Crystal; System; Functional; Remark; Result
atomic H adsorbed on Mo(321) precovered with 7.8 H per nm²; 1.67 nm² cell; rev-vdW-DF2; -; "net adsorbate charge (Bader partitioning of the electron density) -0.44 e; work function change upon adsorption, ΔΦ -0.01 eV; highest harmonic wavenumber of the adsorbate 1298 cm⁻¹"
adsorbed SiH₃(NiPr₂) on clean CoSi₂(111) with a Si–Co–Si triple layer as the outermost layer; coverage 0.91 per nm², intact; r²SCAN+rVV10; at best metastable, as a reacted form is lower in r2SCAN+rVV10; "Bader net charge on the adsorbed molecule or its fragments 0.02 e; adsorption-induced work function change -1.29 eV"